With optPBE-vdW, we obtain for CdRbP (No. 129) a ΔHf of -0.39 eV atom⁻¹.
Calculations on ordered In0.25Ga0.75As (No. 25) (-1% biaxial strain in the (010) plane) with DFT-LDA yield an E_strained − E_unstrained of 2.130 meV/atom and an avg. in-plane stress (+ = tension) of -1.472 GPa.
Calculations on Hf2TiGe6 (No. 21) with PBEsol+DMFT yield a maximum dynamically screened moment of a d shell in the paramagnetic state of 0.103 μB, a largest instantaneous d-shell moment m_inst of 1.626 μB and a mass enhancement m*/m of 1.050.
Calculations on Zn2AgRu (No. 225) with r2SCAN+SOC yield a calculated band gap of 0.00 eV.
Calculations on SrRhGe3 (I4mm) with N12 yield a N(E) within ~0.2 eV of EF of 0.348 states/eV per atom.
Calculations on InYNa2O4 (No. 10) with WC yield a ΔHf of -2.40 eV atom⁻¹.
Calculations on SnFeF6 (No. 148) with vdW-DF yield a magnetization M of 0.51 Bohr magnetons per atom.
Calculations on YNbSe4 (C2/c) (+1% biaxial strain in the (010) plane) with HSE06 hybrid DFT yield a cell volume per atom of 25.0 Å³ per atom.